Computed values

Calculations on the initial uptake of tetrakis(ethylmethylamido)hafnium with no inhibitor on native tungsten oxide, modeled as amorphous WO3 with 4.1 OH groups per nm², relative to amorphous SiO2 with 4.1 OH groups per nm² (precursor partial pressure 10 Pa) with transition-state theory on rev-vdW-DF2//r²SCAN+rVV10 (no better than guessing on published processes) (remark: this method missed its lab check on sticking probabilities; first steps on ideal surfaces, not a film's selectivity; one patch of a glass that a learned potential made; the slab has a lower form; this approach missed its lab check on selectivity; uptake on SiO2 may be too high; uptake on oxidised W may be too high) yield a log₁₀(r(oxidised W)/r(SiO2)), T = 150 °C of 0.0, a log₁₀(r(oxidised W)/r(SiO2)), T = 250 °C of 0.0 and a log₁₀(r(oxidised W)/r(SiO2)), T = 350 °C of 0.0. Calculations on nickel impurity atoms dissolved in AlRu (space group No. 221) (rich conditions defined by equilibrium with the elemental solids or by vacancy formation energies falling to zero, other intermetallic or compound phases disregarded) with RPBE on r²SCAN geometries (remark: the same calculation in r2SCAN missed its lab check; this route is in doubt) yield an equilibrium activation energy Q for diffusion via Al vacancies in the Ru-rich limit, measured from its lowest-energy site of 5.95 eV and an equilibrium activation energy for diffusion by the Al vacancy mechanism, relative to its most stable site (Al-rich limit) of 9.76 eV. With r²SCAN+rVV10, we obtain for isolated Li atom on defective free-standing ML GaS (one V_S, upper face) (as adsorbed, incident from above) a QTAIM charge of Li of 0.92 e, a Hirshfeld atomic spin moment, Li of 0.01 μB, a net magnetic moment (spin) of 1 μB and a shortest lithium–sulfur distance of 2.34 Å. Calculations on a free pair of neutral boron and neon atoms (lowest state found, referenced to the free atoms) with scalar-relativistic CCSD(T) (remark: not checked against measurements) yield an interatomic potential at 0.05 Å of 10371.8 eV, an interatomic potential at 0.07 Å of 6650.6 eV, an interatomic potential at 0.1 Å of 3994.2 eV, an interatomic potential at 0.125 Å of 2816.4 eV, an interatomic potential at 0.15 Å of 2070.7 eV and an interatomic potential at 0.2 Å of 1223.5 eV. With r²SCAN+rVV10, we obtain for adsorbed Ir cluster of size n = 3 on Si(111) whose top Si atoms each carry one H (lowest-energy configuration found, surface reaction allowed) (remark: it reacts with the surface, and a lower structure may well be missing) a shortest intracluster Ir–Ir distance of 2.86 Å, a distance to the nearest surface H atom of 1.60 Å, a cluster net charge from Bader analysis of -4.11 e, a total Hirshfeld spin moment of the cluster of 0.0 μB and a cluster/support interaction energy with the isolated cluster kept at its adsorbed geometry (positive for attraction) of 14.57 eV. Calculations on zinc on the molybdenum site in MoSi2 (space group No. 139) with RPBE (remark: not checked against measurements) yield a defect formation energy relative to the lowest-energy Zn site at the Mo-rich limit where a native defect becomes spontaneous of 6.22 eV, a defect formation energy relative to the lowest-energy Zn site at the Si-rich limit where a native defect becomes spontaneous of 0.00 eV and a formation energy above that of the most favorable Zn site, for chemical potentials at the middle of their allowed range of 2.20 eV. With r²SCAN on r²SCAN+rVV10 geometries, we obtain for a surface Ru atom (bonded to 4 H and 9 Ru; 0.1 Å above the adsorbate-free surface's top heavy atom) beside intact adsorbed O3 on H_fcc/Ru(0001) at θ_H = 1 (at a coverage of 0.99/nm²) (remark: at best metastable, as a reacted form is lower; a bond of the surface opens) a Q_Bader of Ru (ground state) of 0.19 e and a net Bader charge of the core-ionized ruthenium atom, core-hole charge included of -0.17 e. Calculations on the gas-phase dissociation SiF2ClI⁺ → SiF2I⁺ + Cl with ωB97M-V//ωB97X-D3(BJ) (remark: not checked against measurements) yield a ΔE of dissociation at 0 K of 2.85 eV. Calculations on a homonuclear pair of neutral germanium atoms in isolation (state: lowest found, ratio: interaction energy / unscreened nuclear repulsion energy) with scalar-relativistic r²SCAN (remark: not checked against measurements) yield a screening function at r = 1.2 Å of 0.00317, a screening function at r = 1.3 Å of 0.00212, a screening function at r = 1.4 Å of 0.00138, a screening function at r = 1.5 Å of 0.000837, a screening function at r = 1.6 Å of 0.000449 and a screening function at r = 1.8 Å of -2.43e-05. Calculations on lanthanum on the boron site in zinc-blende BP (space group No. 216) with DD-RSH-CAM (remark: not converged with the cell's size; less sure for a partly filled d or f shell) yield a (+1/0) CTL above the VBM of 0.54 eV and a donor ionization energy (+1/0) of 1.41 eV. With HSE06-D3(BJ)//r²SCAN+rVV10, we obtain for the reaction Al(SCH3)* + F* + CH3SH(g) → Al(SCH3)2* + HF(g) at the added Al atom (originally bonded to 5 F) on α-AlF3(01-12) + 1 AlF3 (simulation cell with a 1.92 nm² cross-section parallel to the surface) (remark: not checked against measurements) a reaction energy of the ligand uptake step of 0.33 eV. With HSE06 ΔSCF on r²SCAN geometries, we obtain for aluminum on the gallium site next to hafnium on the indium site in ZnGaInO4 (space group No. 10) (Ga and Zn ordered in rows, charge +1, on the In site with 6 O at 2.17 to 2.23 Å, atom: O with 1 Al at 1.81 Å, 2 Zn at 2.01 to 2.02 Å and 1 Hf at 2.34 Å, 1.8 Å from the defect) (remark: such values missed their lab check) a ΔEB(O 1s) relative to the same site in the perfect lattice of 0.38 eV and a ΔEB(O 1s) relative to the perfect-crystal O site average of 0.44 eV. Calculations on gaseous ZrClBr3 (name: tribromochlorozirconium) with ωB97X-D3(BJ) yield a zero-point energy of 0.109 eV, a lowest normal-mode frequency (harmonic) of 65 cm^-1 and a max. harmonic vib. freq. of 434 cm^-1. Calculations on the ZrCl4 adsorption complex on O-terminated TiN(111), with the O overlayer continuing the N sublattice at 1 ML and one third of its atoms bonded to H (intact molecule, surface coverage 1.08 nm^-2) with r²SCAN+rVV10 (remark: an idealized termination) yield a shortest bond from adsorbate Zr to surface O of 2.04 Å, a shortest donor-H-to-acceptor distance in O-H···Cl hydrogen bonds from the surface of 2.06 Å and a largest Zr-Cl bond length change upon adsorption of 0.125 Å. With B3LYP-D4/C-PCM, we obtain for the first transition state in the aqueous cleavage of the Si-C bond of Si(OSiH3)3-CH3 (a cluster model of a low-k organosilicate) by OH⁻ (3 further explicit waters, etchant at 1 mol/L, associative path; at this point: Si-O forms) a length of the Si–C bond to the leaving group of 1.853 Å, a magnitude of the unstable-mode frequency of 136 cm^-1, a length of the forming Si–O bond of 2.469 Å and an angle between the forming bond and the leaving-group bond of 83 degrees. Calculations on an isolated slab with 6 metal-atom layers built from bulk P21/c ZrO2 in the (-111) orientation (Gd-doped in the first subsurface cation layer, 2 Gd on Zr sites and 1 oxygen vacancy per 44 Å², unpassivated) with r²SCAN+rVV10 (remark: not checked against measurements) yield a solution energy relative to bixbyite Gd2O3 and monoclinic ZrO2 of 0.362 eV per Gd and a vacuum-level offset of the doped film minus that of the undoped film (dopant-side face relative to the opposite face) of -0.07 eV. With DFT (r2SCAN), we obtain for an O atom (bonded to 3 In; 3.12 Å from the defect) at an O vacancy (charge 0; the missing O was bonded to 3 In; nearest metals In at 1.9 Å, In at 2.4 Å, In at 3.1 Å, In at 3.7 Å and In at 3.8 Å) in amorphous In2O3 (remark: not checked against measurements; a learned potential made the glass; the structure isn't a minimum in HSE06; it may ionize in a larger cell; includes a lasting rearrangement of the glass; with the core hole its sign may differ) an initial-state ΔBE(O 1s) vs. the O mean in the defect-free film of -0.06 eV and an O 1s binding energy shift in the initial-state approximation, relative to the same atom without the defect of 0.05 eV. Calculations on the elementary step MoOCl4* + SiH3* → MoOCl3* + SiH3Cl* on Si-terminated Mo5Si3(110) with r²SCAN+rVV10//rev-vdW-DF2 (remark: the same calculation in rev-vdW-DF2 missed its lab check; further bonds break past the saddle) yield an E_act vs. separately adsorbed reactants of 1.70 eV. With ωB97M-V//PBE0-D3(BJ), we obtain for the gas-phase reaction Zn(OMe)2 + NH3 → Zn(NH2)(OMe) + MeOH (remark: not checked against measurements) a molar enthalpy of reaction, Δ_rH_m, at 298 K of 8.6 kJ mol⁻¹, a G(products) − G(reactants) at 298 K and 1 bar of 4 kJ mol⁻¹, a G(products) − G(reactants) at 500 K and 1 bar of 0.0 kJ mol⁻¹ and a G(products) − G(reactants) at 700 K and 1 bar of -5 kJ mol⁻¹. With HSE06 ΔSCF on r²SCAN geometries, we obtain for a Ga atom (with a share of the trapped electrons; neighbours O at 1.87, 1.87 and 1.97 Å; nearest metal Ga at 2.45 Å; 1.27 Å from the defect) at an O vacancy (charge 0; the missing O was bonded to 3 Ga; nearest metals Ga at 1.3 Å, Ga at 1.7 Å, Ga at 3.0 Å, Ga at 3.2 Å and Ga at 3.3 Å) in Ga2O3 in the amorphous phase (remark: not checked against measurements; a learned potential made the glass; includes a lasting rearrangement of the glass) a Ga 2p chemical shift in binding energy, referenced to the average of all Ga sites in the defect-free film of -0.03 eV. Calculations on the reaction Al(CH3CH(CH2)CH3)2Cl* → Al(CH3CH(CH2)CH3)Cl* + CH3CH(CH2)CH3* on Al-terminated θ-CuAl2(001) with harmonic transition-state theory on RPBE//rev-vdW-DF2 yield a log10(kf/s⁻¹) at 200 °C of 5.8, a log10(kf/s⁻¹) at 300 °C of 6.9, a log10(kf/s⁻¹) at 400 °C of 7.7, a log₁₀(k_−1/s⁻¹), reverse step, per site with θ = 1 for each reacting adsorbate, T = 300 °C of 4.1 and a log10 of the reaction probability per incident gas molecule at 300 °C of -9.3. With B3LYP-D4/C-PCM, we obtain for the aqueous cleavage of the Si-Si bond of Si(SiH3)(OH)2-SiH3 (a cluster model of silicon) by water (helped by H3PO4) (3 further explicit waters, etchant at 1 mol/L, direct path with no adduct) (remark: this method missed its lab check) a Gibbs free energy rise ΔG (25 °C, between the two barrier-defining points of ωB97M-V) of 100.5 kJ mol⁻¹. Calculations on the etch step (*Ge)2(*GeH)GeF + HF(g) + H2O(g) → (*Ge)(*GeH)GeF2 + *GeH + H2O(g) (HF breaking the Ge-Ge back bond, with H2O as the proton's relay) on hydrogen-passivated Ge(100)-2×1 surface with one hydrogen atom on each dimer atom (computational cell spanning 1.28 nm² in the surface plane) with r²SCAN+rVV10 yield a dipole change Δμ per cell along the outward surface normal (TS minus starting surface) of 0.09 e Å, a Hirshfeld charge at the saddle point on the F atom taking part in the reaction of -0.20 e, a Hirshfeld charge at the saddle point on the O atom taking part in the reaction of -0.13 e and a change in perpendicular dipole moment per cell from the starting surface to the end of the step (positive towards the vacuum, any evolved gas removed) of -0.16 e Å. With r²SCAN+rVV10, we obtain for a surface Zn atom (bonded to 3 O, and to O of the adsorbate; 1.4 Å below the adsorbate-free surface's top heavy atom) beside the adsorbed product of the step O-InMe2* + H2O → O-InMe(OH)* + CH4 (earlier: InMe3 binds at O-H and loses Me as CH4) on hydroxylated (0001) surface of wurtzite ZnO with 5.6 bridging OH groups per nm² (at a coverage of 0.92/nm²) (remark: the slab has an unscreened polarization field; the product may have lower forms) a minimum bond distance r_min(Zn–O) of 1.93 Å, a maximum bond distance r_max(Zn–O) of 1.98 Å and a Zn–O bond length to the adsorbate of 2.01 Å.